DFT results

We ran HSE06 ΔSCF on r2SCAN geometries on the Cu_i-Ca_Hf complex in monoclinic HfO2 (P21/c, No. 14) (charge -1, atom: Ca with 7 O at 2.27 to 2.37 Å and 1 Cu at 2.68 Å, part of the defect) (remark: such values missed their lab check, which had only other elements) and found that its Ca 2p core-level binding energy shift relative to substitutional Ca on the Hf site in charge state -2 is 0.25 eV.